DFT results

| Compound | Symmetry | Case | Functional | Remark | Result |
|---|---|---|---|---|---|
| GaIn7Se6Te2 | Pm, no. 6 | neutral In vacancy (VIn) (site 2 of 7), calculated in a cell of 32 atoms | HISS | - | calculated largest Eg near the Fermi energy 1.155 eV; calculated E_gap (HOMO-LUMO) 0.000 eV |
| BaNPd | P42/mmc, no. 131 | neutral N vacancy (VN), calculated in a cell of 24 atoms | HSE06 hybrid DFT | - | average DOS within approximately ±0.4 eV of the Fermi level 0.387 states/eV per atom |
| RaS4Sr3 | Cmmm, no. 65 | neutral Ra vacancy (VRa), calculated in a cell of 32 atoms | DFT (PBEsol) | doubtful: the moment doesn't fit the electron count, so bands are partly filled on this k-mesh | M_tot per cell 1.757 μ_B; largest single-site spin moment (m_max) 0.199 μ_B |
| Mg2SSe5Zn4 | P3m1, no. 156 | neutral Mg vacancy (VMg) (site 1 of 2), 48-atom cell, chemical potentials of the pure elements | r2SCAN+D3(BJ) | - | formation energy 5.25 eV |
| AuCo2Te4 | I41/amd, no. 141 | Ni incorporated on the Co sublattice (NiCo), 1 out of 8 | optB86b-vdW | - | average DOS within approximately ±0.4 eV of the Fermi level 0.438 states/eV per atom |
| Co8Ir(001) surface | I4/mmm, no. 139 | film 7.0 angstroms in thickness | MACE-MPA-0 (machine-learned potential) | - | surface formation energy 2.56 J/m² |
| Co2Cu2MgY | Imm2, no. 44 | - | DFT-LDA | - | average DOS within approximately ±0.4 eV of the Fermi level 0.792 states/eV per atom; spin polarisation of the electronic states near the Fermi level -29.87 %; largest single-site spin moment (m_max) 0.871 μ_B |
| Al4Cu2Ti3(001) surface | C2/m, no. 12 | film 6.8 angstroms in thickness | BEEF-vdW | - | calculated electronic band gap 0.00 eV |
| RhSi2 | C2/m | Pt substituting for Rh, 1 in 12 | SOGGA11 | doubtful | average DOS within approximately ±0.4 eV of the Fermi level 0.247 states/eV per atom |
| Bi2SnZr6 | P31m, no. 157 | neutral antisite Bi on the Zr sublattice (BiZr) (4-fold site), calculated in a cell of 27 atoms | HSE06 hybrid DFT | - | average DOS within approximately ±0.4 eV of the Fermi level 0.453 states/eV per atom |
| PPd2(111) surface | Fm-3m, no. 225 | film 13.0 angstroms in thickness | DFT (PBEsol) | doubtful | average DOS within approximately ±0.2 eV of the Fermi level 0.654 states/eV per atom |
| TiMoSiC3 | P3m1 | neutral C-on-Mo antisite (site 1 of 2), 48-atom cell, from the pure elements | r2SCAN+SOC | doubtful: it includes the strain energy of another functional's geometry | formation energy 1.54 eV |
| Al5N3O3 | Pmm2, no. 25 | P incorporated on the O sublattice (PO) (2-fold site), 1 out of 12 | AM05 | - | M_tot per cell 1 μ_B; largest single-site spin moment (m_max) 0.324 μ_B |
| CuEuGa2 | Cmcm, no. 63 | - | r2SCAN meta-GGA | - | formation enthalpy -0.47 eV/atom |
| CMo2Si2Sr | P4/mmm, no. 123 | N incorporated on the C sublattice (NC), 1 out of 4 | HSE03 | - | average DOS within approximately ±0.4 eV of the Fermi level 0.343 states/eV per atom |
| CuAl2-type FeSn2 | - | Rh incorporated on the Fe sublattice (RhFe), 1 out of 8 | r2SCAN meta-GGA | not the ground state | lattice constant a 6.620 Å; lattice parameter c 5.342 Å; mean dopant–neighbour distance over the 10 closest atoms 2.815 Å; relative change in volume per atom 0.950 % |